Simulation summary

formula	symmetry	case	functional	remark	result
orthorhombic disilicon dinitride oxide	-	interstitial vanadium diffusion, +2 charge state, unpaired electrons: 3	RPA+ on HSE06's orbitals	this method missed its lab check	activation energy for migration along [0 0 1] 0.76 eV
Ca₃Ga₂P₄	C2/c, #15	(100) facet, a half-occupied layer of Ca termination above P, from the bulk band edges	DFT (r2SCAN)	-	CBM depth below vacuum 1.03 eV
antiperovskite Co₃InN	-	(110) facet, a half-occupied layer of Co termination above CoInN	DFT (r2SCAN)	-	surface energy γ 1.63 J/m²
Ga2SiS	I-42d	N on Si's site	DD-RSH-CAM	-	charge-state transition level (1+/1−) referenced to the VBM 1.52 eV; charge-state transition level (1+/1−) under the CBM 0.60 eV
Ag₂CdSnS₄	I-42m, #121	Sn vacancy	hybrid DFT (HSE06)	further charges may be stable	charge-state transition level (2+/0) referenced to the VBM 0.88 eV; charge-state transition level (2+/0) under the CBM 0.43 eV
YBiO3	Pnma	(001) surface, ending in 2 O over O	DFT (r2SCAN)	-	computed electronic band gap of the surface 2.57 eV
UTe₄Br₅	P-1, #2	(011) facet, Te termination above Te, Te (out of Te₂Br), Te, Te, TeBr (out of Te₂Br), TeBr, Te and 2 Br, from the bulk band edges	r2SCAN+rVV10	-	CBM depth below vacuum 4.10 eV
3C-silicon carbide	F-43m, #216	B dopant on a C site adjacent to a B dopant on a C site	hybrid DFT (HSE06)	-	spin magnetic moment in the +1 charge state 1 μB; spin magnetic moment in the 0 charge state 0 μB; spin magnetic moment in the -1 charge state 1 μB; spin magnetic moment in the -2 charge state 0 μB
Li₄InAsO₆	C2, #5	small electron polaron	DFT (r2SCAN)	-	self-trapping energy EST 0.70 eV; energy level below the conduction band minimum 2.70 eV; lattice deformation energy 2.00 eV; activation energy for hopping 0.70 eV
tetragonal zircon bismuth vanadate	-	Oᵢ migration, path: the easiest	r2SCAN on a learned potential's paths	-	diffusion barrier 1.17 eV
BaAl₄S₇	Pmn2₁, #31	Al vacancy, 4b (0.25, 0.18, 0.42)	hybrid DFT (HSE06)	-	charge-state transition level (3+/2+) referenced to the VBM 0.36 eV; charge-state transition level (3+/2+) under the CBM 3.79 eV; charge-state transition level (2+/1+) referenced to the VBM 0.54 eV; charge-state transition level (2+/1+) under the CBM 3.61 eV; charge-state transition level (1+/1−) referenced to the VBM 1.40 eV; charge-state transition level (1+/1−) under the CBM 2.75 eV
AgInGeTe₄	I-4, #82	small electron polaron	r2SCAN+rVV10	no self-trapped carrier was found	self-trapping energy EST 0.00 eV